| Compound | Space group | System | Functional | Average DOS within approximately ±0.2 eV of the Fermi level [states/eV per atom] | ⟨vF⟩ [10⁵ m/s] | E(ε) − E(0) [meV per atom] | Tension-positive uniaxial stress [GPa] |
|---|---|---|---|---|---|---|---|
| NbRu3 | I4/mmm | uniaxial strain ∥ [001]: -2.4% | GGA-PBEsol | 1.068 | 4.406 | 7.005 | -6.151 |